Calculated properties

Task: estimate the HSE06 result for a neutral Au-on-Ge antisite in Ca3AuIn3Ge2 [P31m] (27-atom cell).
Answer: density of states within about 0.4 eV of the Fermi level 0.217 states/eV per atom